Computed values

Within r²SCAN+rVV10 on rescaled r²SCAN geometries, the point defect Bᵢ in NbSi₂ in P6₂22 (under 1 bar each of B2H6 and H2, if no compound forms) (remark: not checked against measurements; beyond the dilute limit, so only a formal value) is found to have a common logarithm of the equilibrium B-to-host atom ratio in solid solution at 400 °C of -1.1 and a common logarithm of the equilibrium B-to-host atom ratio in solid solution at 800 °C of 1.1.
The band of the twist of CH2 bonded to C and Si (mixed with the rock of CH3 bonded to C; the higher in wavenumber of 2 such; one mode per cell) at the reacting site after the step Si-H* + Si(nPr)(OMe)3 → Si-Si(nPr)(OMe)2* + MeOH on Si(100)-(2×1) with the dangling bond of each dimer atom saturated by H (1.2 nm² cell) was studied in rev-vdW-DF2 (remark: not checked against measurements; the product may have lower forms), where its surface-normal component of the infrared intensity per cell equals 0.8 km/mol.
A Zn atom (neighbours O at 2.00, 2.00, 2.02, 2.13 and 2.23 Å; nearest metal Ga at 2.99 Å; 4.88 Å from the defect) at an O vacancy holding one H (charge 0; as H on metal; the missing O was bonded to 1 Ga and 2 Zn; nearest metals Zn at 1.7 Å, Ga at 1.9 Å, Zn at 2.3 Å, Zn at 3.2 Å and Zn at 3.4 Å) in Ga-Zn-O in the amorphous phase (Ga:Zn at. ratio 1:2) was studied in HSE06 on r²SCAN geometries (remark: a learned potential made the glass; it may ionize in a larger cell; this form is never the stable one in HSE06), where its local s spin magnetization inside the PAW sphere equals 0.004 electrons, its atomic p spin population (PAW sphere) equals 0.003 electrons and its d contribution to the atomic spin moment inside the PAW sphere equals 0.001 electrons.
the aqueous cleavage of the Si-N bond of Si(OSi(OH)3)(OH)2-NHSiH3 (a cluster model of nitride with silica on it) by HF2⁻ with NH4⁺ (3 further explicit waters, etchant at 1 mol/L, its parts already together, associative path) was studied in ωB97M-V/C-PCM//B3LYP-D4 (remark: this method missed its lab check; ωB97M-V's Si-N barriers are far below those from measured etch rates), where its overall free-energy barrier ΔG‡ (25 °C, largest climb from the reactants or any earlier minimum) equals 47.9 kJ/mol and its per-bond log10 TST rate (rate in s⁻¹) for 1 M preassociated etchant at T = 25 °C equals 4.4.
The recoil ejection of F from the surface of F/Cu(111) at a coverage of 9.1 atoms/nm² (kick along the outward normal to the F atom, which has 3 F-Cu bonds to the surface and is outermost, 0.66 nm² cell at 0 K) was studied in r²SCAN molecular dynamics (remark: not checked against measurements), where its outward E_kin of F after escape (estimate for 4.12 eV recoil) equals 0.16 eV and its outward E_kin of F after escape (estimate for 5.585 eV recoil) equals 1.67 eV.
Within HSE06 ΔSCF on r²SCAN geometries, B_Si–Kᵢ in α-quartz SiO₂ in P3₂21 (charge 0, atom: K with 7 O at 2.41 to 3.12 Å, 1 B at 2.81 Å and 2 Si at 2.95 to 2.99 Å, part of the defect) (remark: such values missed their lab check, which had only other elements) is found to have a K 2p XPS chemical shift vs. interstitial K (q = +1) of -1.31 eV.
The etch step (*Ge)GeCl3 → *GeCl + GeCl2(g) (GeCl2 leaving; once the site has reacted with 2 HCl) on Ge(100)-(2×1), with one H on each dimer atom (1.28 nm² cell) was studied in rev-vdW-DF2//r²SCAN+rVV10 (remark: r2SCAN+rVV10 missed its lab check on desorption; may include the relief of strain in an etched pit), where its energy change on reaction to the separated products equals 0.91 eV and its desorption energy E_des of the volatile product equals 0.61 eV.
The reaction Si-CH3 + HBr → Si-Br + CH4 of one molecule with one Si-CH3 bond in OSG (SiCOH) with one methyl group per Si atom (modeled as Si₂₂C₂₂O₃₃H₆₆) (at one 1.85 Å bond picked for a low transition state, with the attacked Si bonded to 2 O and 2 C, and the leaving C to 3 H and 1 Si at angles of 111°, 111° and 113° to the bond) was studied in rev-vdW-DF2 on r²SCAN+rVV10 geometries (remark: not checked against measurements; the glass is a bond-switching model), where its ΔE(free molecule + empty glass → pre-reaction complex) equals -0.31 eV.
Within HSE06, S_N–Sc_Al in AlN (charge 0, spin 1/2, about Cs symmetry, nucleus: S with 3 Al at 2.19 Å and 1 Sc at 2.39 Å, part of the defect, 2.39 Å from the atom with the most spin) (remark: the isotropic part lacks core polarization) is found to have a ³³S hfcc a_iso of -12.0 MHz and a uniaxial hyperfine constant (A∥ − a)/2 of sulfur-33 of -0.48 MHz.
Within LAK on r²SCAN geometries, an O atom (bonded to 1 In and 2 Ga at 1.85 to 2.08 Å) in In-Ga-O in the amorphous phase (In:Ga at. ratio 1:1) (defect-free, quenched sample 5) (remark: such values missed their lab check; a learned potential made the glass) is found to have a NQCC C_Q for ¹⁷O of 3.78 MHz.
a single Sn adatom at a triangular-microfacet step edge (B step) on the (111) face of Ir was studied in transition-state theory on r²SCAN+rVV10 (remark: this method missed its lab check on barriers; the program warned about an electronic state), where its hopping rate per path along the step edge, at its foot, at 25 °C equals 23000 s⁻¹, its hopping rate per path along the step edge, at its foot, at 100 °C equals 870000 s⁻¹, its hopping rate per path along the step edge, at its foot, at 250 °C equals 5.4e+07 s⁻¹ and its hopping rate per path along the step edge, at its foot, at 400 °C equals 5.3e+08 s⁻¹.
The etch step ClF3(g) → ClF2 (near the surface, with no covalent bond to it) + F (on 1 Se), where the ClF2 is held as an anion (ClF3 breaking its Cl-F bond) on monolayer MoSe2 (1.51 nm² cell) was studied in HSE06-D3(BJ)//r²SCAN+rVV10 (remark: not checked against measurements), where its activation energy E_a with respect to the adsorbed reactant state equals 0.41 eV, its transition state energy E_TS referenced to the free reactants equals 0.07 eV and its E_a (reverse) equals 0.93 eV.
Within rev-vdW-DF2, the reaction Ni(tmeda)* → Ni(CH3N(CH2)CH2CH2N(CH3)CH3)* + H* on Al-terminated Ni2Al3(10-11) (tmeda: tetramethylethylenediamine) (remark: this method puts whole depositions too far uphill) is found to have an energy of reaction with all species adsorbed separately of -0.33 eV.
Ru(cymene)(tmm) adsorbed on Ru(0001) precovered with 3.8 NH per nm² (1.59 nm² cell, cymene: p-cymene, tmm: trimethylenemethane) was studied in rev-vdW-DF2, where its shortest adsorbate-to-substrate C–Ru bond distance equals 2.26 Å, its longest Ru–C bond in the adsorbed species equals 2.36 Å and its longest intra-adsorbate C-C bond length equals 1.53 Å.
Within r²SCAN+rVV10 with HSE06 band edges, Ni on As's site in monoclinic As2Se3 in P21/c (on the 4e site with 3 Se neighbours at a mean 2.42 Å, in the growth that favours it most, with chemical potentials relative to the elements of -0.76 eV for Ni and -0.11 eV for As) (remark: not checked against measurements) is found to have an E_f(q = +3, E_F = E_VBM) of 1.63 eV, an E_f(q = +1, E_F = E_VBM) of 1.31 eV, an E_f(q = 0, E_F = E_VBM) of 1.53 eV, an E_f(q = -1, E_F = E_VBM) of 2.27 eV, an E_f(q = -2, E_F = E_VBM) of 4.26 eV and an E_f(q = -3, E_F = E_VBM) of 6.06 eV.
Within DD-PBE0, O-site Cl in amorphous In-Zn mixed oxide ([In]:[Zn] = 1:2) (remark: a learned potential made the glass; not checked against measurements; the sites that gave a value needn't be typical; some of the neutral vacancies are shallow in r2SCAN, and may ionise in a larger cell) is found to have a standard deviation over sites of the Fermi level, counted upwards from the conduction band minimum, at which the ion takes two electrons and parts into a neutral O vacancy and a distant ion (charge +1) of 0.19 eV.